Simulation summary

## LiScPdGe (P4/nmm)
r²SCAN results
density: 5.736 g/cm³
mean distance to the nearest neighbour: 2.691 Å

## YMnTiSn₂ (I4̄m2, No. 119)
PBEsol results
remark: doubtful
density: 6.788 g/cm³
mean distance to the nearest neighbour: 2.789 Å
lattice constant a: 4.099 Å
lattice constant c: 12.50 Å
mean distance from the Y site to its 16 nearest neighbours: 3.476 Å

## Sc₂Au₂Ag₃ (C2/m, No. 12)
r²SCAN results
density: 10.52 g/cm³
mean distance to the nearest neighbour: 2.848 Å
lattice constant a: 9.286 Å
lattice constant b: 4.033 Å
lattice constant c: 6.855 Å
β of the conventional cell: 96.88 °

## InB₄P₄Sb (Imm2, No. 44)
r²SCAN results
density: 4.417 g/cm³
mean distance to the nearest neighbour: 2.084 Å
lattice constant a: 3.438 Å
lattice constant b: 3.446 Å
lattice constant c: 25.61 Å
mean distance from the In site to its 4 nearest neighbours: 2.477 Å